Within SevenNet-0 (machine-learned potential), SrMg2CrN4 (No. 31) is found to have a frequency of the lowest Γ-point optical mode (negative values denote imaginary frequencies) of 62.76 1/cm.
Cd incorporated on the Au sublattice in Zr2PdAu (No. 123) (1 in 8) was studied in r2SCAN+SOC, where its substitution energy E_sub equals 1.1 eV.
Fe incorporated on the Be sublattice in beta-BeO (1 in 16) was studied in TPSS, where its net magnetic moment of the simulation cell (spin only) equals 4 Bohr magnetons and its maximum atom-resolved spin moment equals 3.440 Bohr magnetons.
Within GGA-PBEsol, the (110) Fe5Co2Pt2Ni surface (No. 99) (3.8 Å film) is found to have a calculated band-gap energy of 0.0 eV.